Computed values

Within r²SCAN ΔSCF on r²SCAN+rVV10 geometries, a Mo atom (in C12H31MoN4; bonded to 4 N, and to O of the surface) of the adsorbed product of the step O-H* + Mo(NtBu)2(NMe2)2 → O-Mo(NtBu)(NHtBu)(NMe2)2* on (101) surface of α-cristobalite SiO2 with a single-silanol density of 4.9 nm⁻² (coverage 0.61 per nm²) (remark: its lab check passed, but had no case like this; its calibration, in a metal, may not carry over; the product may have lower forms; functionals disagree widely; less sure for a transition metal in a compound) is found to have an E_B(Mo 3d5/2) (adsorbate-free surface E_vac = 0, calibrated to one experimental line) of 236.36 eV. An O atom (bonded to 2 In, 1 Ga and 1 Zn; to 1 In, 1 Ga and 1 Zn without the defect; 3.45 Å from the defect) at interstitial H (charge -1; as H on metal; nearest metals In at 1.7 Å, Zn at 2.7 Å, In at 2.7 Å, Zn at 3.9 Å and Ga at 3.9 Å) in a-InGaZnO4 at a low density of 5.53 g/cm³ was studied in HSE06 on r²SCAN geometries (remark: such values missed their lab check; a learned potential made the glass; usually not the lowest form at this charge; includes a lasting rearrangement of the glass), where its C_Q (e²qQ/h) of ¹⁷O equals 3.96 MHz. The reaction [C3H7O]* + Hf(NMe2)4 → NMe2* + [C3H7O]Hf(NMe2)3 (Hf(NMe2)4 = tetrakis(dimethylamido)hafnium) at a full inhibitor layer of isopropanol (bound by iPrOH → C3H7O* + ½ H2; 3.8 per nm²) on Ru (0001), bare (1.57 nm² cell, gas at 10 Pa) was studied in transition-state theory on optB88-vdW//r²SCAN+rVV10 (remark: not checked against measurements; from a constrained structure, not a true saddle; the separated products may be too high; the top may be a constrained point on the way into the layer; with estimated vibrations), where its log10 of net reaction events per site per second at 150 °C, disregarding competing reactions equals -13.0, its log10 of net reaction events per site per second at 250 °C, disregarding competing reactions equals -11.8 and its log10 of net reaction events per site per second at 350 °C, disregarding competing reactions equals -10.9. Within r²SCAN ΔSCF on r²SCAN+rVV10 geometries, a Hf atom (bonded to 4 Br, and to 2 O of the surface) of intact adsorbed HfBr4 on surface-hydroxylated m-HfO2(-111) (2.3 OH_t and 2.3 OH_br per nm²) (coverage 0.76 per nm²) (remark: its lab check passed, but had no case like this; at best metastable, as a reacted form is lower; a bond of the surface opens; less sure for a transition metal in a compound) is found to have a ΔE_B(Hf 4f7/2) relative to the substrate line of 0.78 eV, a ΔBE_initial(Hf 4f7/2) vs. substrate peak of 1.00 eV and a screening component of the substrate-referenced hafnium 4f7/2 binding-energy shift of -0.22 eV.